{"formula": "Ni(BF4)F", "sg": "No. 15", "case": "(100) surface, F-terminated, with NiBF3 beneath", "xc": "r2SCAN+U", "calculated energy gap at the surface [eV]": 3.91}
{"formula": "HgZn3Te4", "sg": "No. 31", "case": "(110) surface, HgTe-terminated, with ZnTe beneath", "xc": "r2SCAN+rVV10", "calculated energy gap at the surface [eV]": 1.18}
{"formula": "RbK2TbV2O8", "sg": "No. 164", "case": "(01-11) surface, terminated by half a layer of Rb, with KO beneath", "xc": "DFT-r2SCAN", "remark": "4f levels left out", "calculated energy gap at the surface [eV]": 3.80}
{"formula": "Ba3OS2", "sg": "No. 164", "case": "(10-12) surface, Ba-terminated, with S beneath", "xc": "r2SCAN+rVV10", "calculated energy gap at the surface [eV]": 2.18}
{"formula": "NaCl-type strontium monoxide", "case": "(100) surface, SrO-terminated, with SrO beneath", "xc": "DFT-r2SCAN", "calculated energy gap at the surface [eV]": 2.98}
{"formula": "CdZnSe2", "sg": "No. 62", "case": "(100) surface, CdSe-terminated, with Zn beneath", "xc": "r2SCAN+rVV10", "calculated energy gap at the surface [eV]": 0.63}
{"formula": "C5H4N2O5Pb", "sg": "No. 14", "case": "(011) surface, HO-terminated, with CN (out of C2H5ON2), CH5ON (out of C2H5ON2) and C beneath", "xc": "r2SCAN+rVV10", "calculated energy gap at the surface [eV]": 2.61}
{"formula": "Sr2GaSbO6", "sg": "No. 87", "case": "(101) surface, terminated by half a layer of Ga, with O beneath", "xc": "DFT-r2SCAN", "calculated energy gap at the surface [eV]": 1.72}
{"formula": "Ba2SrIn2O6", "sg": "No. 139", "case": "(001) surface, O-terminated, with Ba beneath", "xc": "DFT-r2SCAN", "calculated energy gap at the surface [eV]": 1.45}
{"formula": "dicesium chromate (Cs2CrO4)", "sg": "No. 62", "case": "(101) surface, O-terminated, with O beneath", "xc": "DFT-r2SCAN", "calculated energy gap at the surface [eV]": 2.74}
{"formula": "RuGa2", "sg": "Fddd", "case": "(001) surface, ending in RuGa2 over RuGa2", "xc": "DFT-r2SCAN", "calculated energy gap at the surface [eV]": 0.00}
{"formula": "rock-salt MgS", "sg": "Fm-3m", "case": "(110) surface, ending in half a plane of MgS over MgS", "xc": "DFT-r2SCAN", "calculated energy gap at the surface [eV]": 3.46}
{"formula": "In4GeS4", "sg": "Pa-3", "case": "(111) surface, ending in half a plane of S over 3 S", "xc": "DFT-r2SCAN", "calculated energy gap at the surface [eV]": 0.50}
{"formula": "half-Heusler ScNiSb", "sg": "No. 216", "case": "(100) surface, terminated by half a layer of Ni, with ScSb beneath", "xc": "DFT-r2SCAN", "calculated energy gap at the surface [eV]": 0.07}